When the aqueous oxidation of the Ge-Ge bond of GeH2(GeH3)-GeH3 (a cluster model of germanium) by H2O2 (3 further explicit waters, etchant at 1 mol/L, one-step oxidation) is calculated with ωB97M-V/SMD//B3LYP-D4 (remark: this method missed its lab check; probably too high, as this functional overestimates saddles with a long O-O bond), the Gibbs energy of the transition state relative to the separated reactants (2 Ge-O bonds form, Ge-Ge breaks, O-O breaks and 4 H transfers, 25 °C) is 179.5 kJ/mol.
When a 3-layer stack of WSi2N4 in AbBcBbA CaAbAaC AcCbCcA stacking (stacking notation starts at the bottom, capitals mark anions) is calculated with r2SCAN+rVV10 (remark: not checked against measurements), the computed VBM–CBM gap is 2.07 eV.
We ran r2SCAN ΔSCF on r2SCAN+rVV10 geometries on a surface Si atom (bonded to 4 O, and to N of the adsorbate; 1.4 Å below the adsorbate-free surface's top heavy atom) beside intact adsorbed Hf(NEtMe)4 on dried a-SiO2 with strained, exposed Si atoms and 1.4 free OH groups per nm² (surface coverage 0.69 nm⁻²) (remark: its lab check passed, but had no case like this; one small patch, and a learned potential made the glass; the surface is metastable, as it has a lower form; at best metastable, as a reacted form is lower) and found that its Si 2p3/2 core ionization energy (relative to the vacuum level of the surface with no adsorbate, calibrated using one experimental peak) is 108.90 eV, its ΔBE(Si 2p3/2) vs. the substrate peak is 0.09 eV, its initial-state term of ΔE_B(Si 2p3/2) relative to the substrate line is 0.62 eV and its final-state contribution to the Si 2p3/2 core-level shift relative to the substrate peak is -0.53 eV.
When a surface Zr atom (bonded to 6 O, and to F of the adsorbate; 0.9 Å below the adsorbate-free surface's top heavy atom; one of 3 alike) beside reacted WF6 (split into F5W (on O and Zr) and F (on Zr)) on clean monoclinic ZrO2(-111) slab (surface coverage 0.75 nm⁻²) is calculated with r2SCAN+rVV10 (remark: other products may be lower), the length of the shortest zirconium–oxygen bond is 2.02 Å, the max. Zr-O bond distance is 2.37 Å and the length of the Zr-F bond to the adsorbed species is 2.14 Å.
We ran RPBE on a 6-atom manganese nucleus on the clean TiN(100) surface (most favorable adsorption geometry found, cluster unreacted with the surface) (remark: the same calculation in r2SCAN+rVV10 missed its lab check) and found that its E_b/n relative to isolated adatoms (positive = attractive) is 1.03 eV, its adatom detachment energy (one atom, final state an isolated adatom) is 0.92 eV, its energy released per atom on forming the adsorbed cluster from free gas-phase atoms (positive if exothermic) is 2.05 eV, its fragmentation energy into adsorbed clusters of 4 and 2 atoms is 1.80 eV and its fragmentation energy into adsorbed clusters of 3 and 3 atoms is 2.11 eV.
We ran r2SCAN on an O vacancy with added NH near the interface of amorphous Al2O3 on amorphous InGaZnO4 (0.2 Å into the amorphous InGaZnO4 from interface 1) (remark: one site in one model; a lower structure may be missing; not checked against measurements) and found that its E_b(NH) (free-radical reference, E_F = E_CBM of a-InGaZnO4, positive if bound) is 4.01 eV.
When the reaction Hf-O + NH3 → Hf-NH2 + H-O of one molecule with one Hf-O bond in a-HfSiO4 (single 1.93 Å bond picked for low TS energy, attacked Hf 6-fold coordinated by O, leaving O 2-fold coordinated by Hf, bond angle at that O 144°) is calculated with PBE0-D3(BJ) on r2SCAN+rVV10 geometries (remark: not checked against measurements; a learned potential made the glass; other bonds change too; the search is unsure in glasses with a metal), the energy of the molecular precursor state relative to the gas-phase molecule plus the empty glass is -0.69 eV.
When a Si atom (bonded to 4 O at 1.57 to 1.81 Å; 2.9 Å from the defect's centre; 2.5 Å into the amorphous SiO2 from the interface at the Ga face (0001) of GaN) at an O vacancy (charge +2; 1.2 Å into the amorphous SiO2 from the interface at the Ga face (0001) of GaN) in a stack of SiO2 on polar-face GaN is calculated with r2SCAN ΔSCF on HSE06 geometries (remark: atoms' shifts narrowly missed their lab check; one small model of the interface; atoms move off their sites; the frozen core made Si's shifts 12% too large in test molecules), the Si 2p chemical shift relative to the same atom in the absence of the defect is 2.01 eV.
We ran r2SCAN on an O atom (bonded to 2 Ga and 1 Zn; 2.00 Å from the defect) at an O vacancy (charge +2; the missing O was bonded to 2 Ga and 1 Zn; nearest metals Ga at 1.6 Å, Zn at 1.9 Å, Zn at 2.5 Å, Ga at 2.8 Å and Zn at 3.1 Å) in amorphous InGaZnO4 (remark: such values missed their lab check; a learned potential made the glass; includes a lasting rearrangement of the glass) and found that its ¹⁷O QCC (C_Q) is 5.09 MHz and its η_Q is 0.66.
When the removal of one surface atom as Cu(g) on Cl/Cu(110) with 5.6 Cl atoms nm⁻² adsorbed on the originally clean surface (lateral cell area of 0.72 nm²) is calculated with rev-vdW-DF2//r2SCAN+rVV10 (remark: not checked against measurements; an upper bound), the minimum removal energy over the sites sampled, any ligands coming from the surface is 4.08 eV.
We ran LAK on r2SCAN geometries on heavily tellurium-doped Si3Ge (P-4m2) with 12.5% germanium-site substitution (1.5×10²¹ cm⁻³) (ordered alloy phase, periodic dopants in the neutral charge state, undoped r2SCAN lattice vectors, spin-orbit effects omitted) (remark: not checked against measurements; the sampled k-points may miss some valleys) and found that its E_F relative to the CB edge (undoped host, equal number of excess electrons, jellium countercharge) is 0.664 eV.
When a B dopant on a N site in w-AlN (1×10²⁰ cm⁻³ of defects in the -2 charge state, neglecting phonon-carrier scattering) is calculated with r2SCAN + T-matrix and Boltzmann transport (remark: this method missed its lab check on dopants that give free carriers; the defect's scattering is probably a little low; the change in the bonds probably reaches beyond the atoms calculated), the 300 K lattice thermal conductivity k_⊥c is 194 W/(m K) and the lattice thermal conductivity along the c axis at 300 K is 177 W/(m K).
When Li2Ta3N5 (C2/m, monoclinic) (crystal structure from r²SCAN, cell edges b, c, a in order of increasing length) is calculated with PBEsol, the Fermi velocity averaged over the Fermi surface is 6.19 ×10⁵ m/s.
We ran CCSD(T)//ωB97X-D3(BJ) on gaseous WCl5 (name: tungsten pentachloride) (remark: not checked against measurements) and found that its ionisation energy (vertical) is 8.68 eV, its adiabatic ionization energy (AIE) is 8.62 eV, its vertical electron affinity EA_v is 3.17 eV, its EA_ad is 3.46 eV and its vertical detachment energy of the anion is 3.63 eV.
When lutetium-doped wurtzite GaN (50% of cation sites) (fully relaxed Ga24Lu24N48 supercell, one special quasi-random structure) is calculated with PBEsol (remark: not checked against measurements), the κ_⊥ (static, perpendicular to c, fixed strain) is 11.37 and the static k value along c at fixed strain is 15.15.
When NH3/a-HfO2, clean amorphous surface (molecularly adsorbed at 0.84 per nm²) is calculated with ωB97M-V//r2SCAN+rVV10 (remark: not checked against measurements; one small patch, and a learned potential made the glass), the adsorption energy E_ads (negative = exothermic) is -1.89 eV.
We ran scalar-relativistic r2SCAN on a neutral Zr atom interacting with a neutral Ta atom in vacuum (spin treatment: unrestricted, state: lowest found) and found that its mean-square total spin ⟨S²⟩ at a distance of 0.35 Å is 3.78, its mean-square total spin ⟨S²⟩ at a distance of 0.4 Å is 0.76, its mean-square total spin ⟨S²⟩ at a distance of 0.45 Å is 0.75, its mean-square total spin ⟨S²⟩ at a distance of 0.5 Å is 0.76, its mean-square total spin ⟨S²⟩ at a distance of 0.6 Å is 0.76 and its mean-square total spin ⟨S²⟩ at a distance of 0.7 Å is 0.75.
When slip by 1/3[1-100] on (0001) in InN (P63mc) (in the glide set, with 2×10²⁰ free holes per cm³) is calculated with LDA on r2SCAN geometries (remark: not checked against measurements), the γ_us (normal relaxation only) is 1465 mJ/m² and the GSFE at full slip (normal relaxation only) is 68.1 mJ/m².
We ran PBEsol + Boltzmann transport with a constant mean free path on BaMg2Ge2 (I4/mmm) (r2SCAN structure) (remark: the same calculation in r2SCAN missed its lab check; the mean Hall coefficient's sign depends on the scattering that is assumed) and found that its ordinary low-field Hall coefficient R_H for B ∥ a at 295 K (negative for electrons) is -9.95 ×10⁻¹⁰ m³/C, its low-field ordinary Hall coefficient R_H at 295 K for B ∥ c is 3.90 ×10⁻¹⁰ m³/C and its ordinary R_H at 295 K (low-field limit, directional average, negative if electron-like) is -5.33 ×10⁻¹⁰ m³/C.
We ran PBE0-D3(BJ) on the gas-phase reaction In(MeCp) → In + MeCp (remark: not checked against measurements; spin-orbit coupling is treated only roughly) and found that its bond dissociation enthalpy at 298 K is 289.8 kJ/mol and its reaction entropy ΔS_r (298 K, 1 bar) is 135 J/(mol K).
When the CF3CH2⁺ (rearranged structure) + OH⁻ ion-pair channel of electron collisions with CF3CH2OH in the gas phase (parent molecule: 2,2,2-trifluoroethanol) is calculated with CCSD(T)//ωB97X-D3(BJ) (remark: not checked against measurements), the thermochemical threshold at 0 K is 11.27 eV.
We ran RPBE//rev-vdW-DF2 on HI adsorbate on CoSi2(111), Si-terminated (remark: the same calculation in rev-vdW-DF2 missed its lab check; some starts fell apart, so it may be short-lived) and found that its E_ads (negative if bound) is 0.06 eV.
We ran HSE06 on r2SCAN geometries on an O atom (bonded to 1 In, 1 Ga and 1 Zn at 1.86 to 2.15 Å) in amorphous In-Ga-Zn oxide (In:Ga:Zn = 1:3:6) (defect-free, quenched sample 1) (remark: such values missed their lab check; a learned potential made the glass) and found that its ¹⁷O QCC (C_Q) is 4.27 MHz.
We ran r2SCAN+rVV10 on a shorted capacitor of monoclinic (P21/c) Hf0.5Zr0.5O2 (001) between Si-ended CoSi2(001) electrodes (8 cation planes thick, ordered alloy, clamped to the polar phase's lattice, twofold axis a along the polar phase's long axis, fluorite-type CoSi2 strained to fit the film, abrupt single-domain model, at the wider of its two interfaces) (remark: not checked against measurements; the electrode is strained by up to 5.1%) and found that its interplanar distance from the film's interfacial cation layer to the nearest electrode plane is 2.59 Å, its buckling of the first electrode layer is 0.17 Å, its QTAIM charge per unit area on the closer half of the electrode is 2.64 e/nm², its mean O Bader charge (outermost O sites of the film) is -1.49 e and its furthest extent of the film's oxygen beyond its last cation layer towards the electrode is 0.99 Å.